{"compound": "Tl3Zn2Ta3O14", "space_group": "R-3m", "method": "r2SCAN+rVV10", "net magnetic moment μ [μB per atom]": 0.00}
{"compound": "Re3WON7H4", "space_group": "Pmc2_1, no. 26", "method": "r2SCAN+rVV10", "mass density [g/cm^3]": 9.86, "E_compound − E_competing phases [meV/atom]": -2, "cohesive energy E_c [eV per atom]": 5.35}
{"compound": "K3Sr5Ge4Ta4O24", "space_group": "P-43m, no. 215", "method": "r²SCAN", "remark": "the magnetic order is undecided", "net magnetic moment μ [μB per atom]": 0.02}
{"compound": "Ni2AcAs2", "space_group": "P2_1/m, no. 11", "method": "r²SCAN", "average volume per atom [A^3/atom]": 18.5}
{"compound": "BiPdZr", "space_group": "F-43m, no. 216", "method": "r²SCAN", "ΔH_f [eV per atom]": -0.48}
{"compound": "Ti4Pt2C3", "space_group": "P-3m1", "system": "(11-20) surface, slab: large", "method": "r²SCAN", "r2SCAN-calculated fluorine adsorption energy ΔE_F [eV]": -2.81}
{"compound": "Pd2MgTe6", "space_group": "R-3, no. 148", "method": "r2SCAN+rVV10", "net magnetic moment μ [μB per atom]": 0.00}
{"compound": "Pt5Sb3", "space_group": "Pbam, no. 55", "method": "r²SCAN", "average volume per atom [A^3/atom]": 19.4}
{"compound": "InAu3Pd4", "space_group": "P4/mmm, no. 123", "method": "r²SCAN", "ΔH_f [eV per atom]": -0.31}
{"compound": "AlRe4Ta3", "space_group": "I4/mmm, no. 139", "method": "r²SCAN", "average volume per atom [A^3/atom]": 15.8}
{"compound": "Cd3Ca5O8", "space_group": "R-3m, no. 166", "method": "r2SCAN+rVV10", "ΔH_f [eV per atom]": -2.56}
{"compound": "w-boron arsenide", "method": "HSE06", "calculated bandgap [eV]": 1.76, "experiment": "BAs (zincblende, F-43m): band gap 1.82 eV"}